With PBEsol on r²SCAN geometries, we obtain for Cu impurity in cubic Mo (space group Im-3m) (remark: the same calculation in r2SCAN missed its lab check on differences between solutes) an activation energy for vacancy-mediated diffusion at equilibrium, referenced to the most stable site of 4.00 eV.
With optB86b-vdW on r²SCAN geometries, we obtain for dissolved Cu in Os (space group P63/mmc) (remark: the same calculation in r2SCAN missed its lab check on differences between solutes) an activation energy for vacancy-mediated diffusion at equilibrium, referenced to the most stable site of 5.75 eV.